Simulation summary

Crystal & Symmetry & Case & Theory & Remark & Ionization potential (IP) [eV] \\
\hline
GaAlNAs & P222_1, orthorhombic & (110) surface plane, slab thickness = 3.6 Å & HSEsol & doubtful: this k-mesh is coarse for a metal & 6.08 \\
Ag2PdF4 & - & (010) film, about 9 Å thick (on the ordered crystal's own axes) & r²SCAN-L & - & 5.97 \\